Calculated properties

Compound	Symmetry	Theory	Result
V2Ni13	P-1	DFT-r2SCAN	plasma frequency 2.71 eV; rms Fermi velocity 1.75 ×10⁵ m/s; resistivity times mean free path 13.8 ×10⁻¹⁶ Ω m²; lowest plasma frequency 2.48 eV; highest plasma frequency 2.89 eV; resistivity times mean free path along best axis 12.6 ×10⁻¹⁶ Ω m²
GaZnNiSr	R3m	DFT-r2SCAN	interband ε2 (3 eV) 5.0; interband ε2 (5 eV) 4.4